DFT results

formula & system & functional & remark & H/D KIE for the forward step at 125 °C & H/D KIE for the forward step at 400 °C & kinetic isotope effect on the reverse rate constant, kH/kD, at 125 °C & kinetic isotope effect on the reverse rate constant, kH/kD, at 400 °C \\
\hline
C dangling bond back-bonded to three Si atoms near the interface of SiO2 on the polar faces of 4H-SiC (model 3) & 0.8 Å into the 4H-SiC from interface 2, the C face, (000-1), of 4H-SiC against SiO2, total charge +1, reaction: C-H + H in a bond of the channel → bare C + H2 & r2SCAN + harmonic transition-state theory & one path at one site in one model; the bonds that change differ from those named; more than one step, with one saddle converged; a lower spin state wasn't relaxed; only H's modes are counted; no tunnelling; the same calculation in HSE06 missed its lab check & 5.6 & 2.5 & 2.2 & 1.8 \\